Computed values

We ran PBEsol on the (11-20) surface of CuZn in R-3m (3.9 Å film) and found that its WF is 4.10 eV.
We ran LDA on the (010) surface of GeSi4C in Imm2 (5.4 Å film) and found that its WF is 4.96 eV.